DFT results

formula; space group; system; functional; surface energy [J/m2]
Al2GeO4F2; Pnma; (010) surface, ending in F over AlO; DFT-r2SCAN; 1.13
SrRhGeN; P4/nmm; (100) surface, ending in SrRhGeN over SrRhGeN; DFT-r2SCAN; 1.30
hexagonal PbS₂Ta(101̄0); P6₃/mmc; terminated by a half layer of Pb₂S₄, with Ta beneath; DFT-r2SCAN; 1.04
orthorhombic bismuth fluoride(001); -; terminated by 2 F, with F beneath; DFT-r2SCAN; 0.45